1. P-3m1 HfS2(0001) on I41/amd TiO2(101): r2SCAN+rVV10 with HSE06 band edges ΔEv (HfS2 relative to TiO2) 1.61 eV, ΔEc (HfS2 relative to TiO2) -0.13 eV
2. SrVO3 in contact with Si(111): r2SCAN with HSE06 band edges (remark: this method failed its lab check) Ec − EF at the interface 0.59 eV, EF − Ev at the interface 0.53 eV
3. rutile IrO2(101)/orthorhombic Al4CO4(010): r2SCAN+rVV10 shortest nearest-neighbor distance across the interface 1.77 Å, interface dipole (ID) 0.31 eV
4. Fddd TiGe2(010) on R-3 BaSnF6(11-20): r2SCAN+rVV10 with HSE06 band edges (remark: this method failed a lab check: a barrier's change between two metals on one substrate) Ec − EF at the interface 0.37 eV, EF − Ev at the interface 7.38 eV
5. Ni3Sb in contact with GaAs(001): r2SCAN interface energy per unit area 0.95 J/m²
6. hexagonal CdS(11-20)/monoclinic Nb2O5(111) heterostructure: r2SCAN+rVV10 with HSE06 band edges ΔEv (CdS relative to Nb2O5) 1.34 eV, ΔEc (CdS relative to Nb2O5) -0.57 eV
7. ferroelectric orthorhombic HfO2(100)/α-Ta(100): r2SCAN+rVV10 (remark: this method missed its lab check) out-of-plane static dielectric constant of the film material (bulk value) 18.5, surface-normal component of the film material's bulk electronic dielectric tensor 4.67
8. Pt(001) in contact with TiO2-terminated BaTiO3(001): r2SCAN+rVV10 interface spacing 2.10 Å
9. CdS0.875Se0.125/InP on InP(110): HSE06 + spin-orbit coupling (remark: this method failed a lab check: barrier for electrons) ΔEc (InP relative to CdS0.875Se0.125) 0.212 eV
10. P63/mmc Ti2AlC(0001) on I41/amd SrCu2O2(100): r2SCAN+rVV10 with HSE06 band edges (remark: this method failed a lab check: a barrier's change between two metals on one substrate) Ec − EF at the interface 1.01 eV, EF − Ev at the interface 2.09 eV
11. Ga0.8125Al0.1875As/GaAs interface, pseudomorphic on Al0.0625Ga0.9375As(001): HSE06 + spin-orbit coupling ΔEc (GaAs relative to Ga0.8125Al0.1875As) -0.119 eV, ΔEv (Ga0.8125Al0.1875As relative to GaAs) -0.113 eV, calculated bandgap of Ga0.8125Al0.1875As 1.534 eV, calculated bandgap of GaAs 1.302 eV
12. cubic LaTe(100)/tetragonal AlInAs2(100) [zincblende (110)]: r2SCAN+rVV10 (remark: this method failed a lab check: work of separation) work of separation (WoS) 0.98 J/m²
13. bilayer Hg3AsSe4I: r2SCAN+rVV10 reversible work of separation per unit interface area 0.307 J/m², shear stiffness 24.8 GPa/nm, z_min(upper-layer nuclei) − z_max(lower-layer nuclei) 1.631 Å
14. monoclinic Lu2WO6(001)/cubic ZrO2(110) heterostructure: r2SCAN+rVV10 with HSE06 band edges ΔEv (Lu2WO6 relative to ZrO2) -0.46 eV, ΔEc (Lu2WO6 relative to ZrO2) -0.72 eV
15. cubic BP(110)/cubic BeSe(110): r2SCAN+rVV10 work of separation (WoS) 0.59 J/m², shortest nearest-neighbor distance across the interface 1.97 Å, interface dipole (ID) 0.53 eV
16. IrSn2 in contact with CdSe(000-1): r2SCAN interface energy per unit area 0.50 J/m²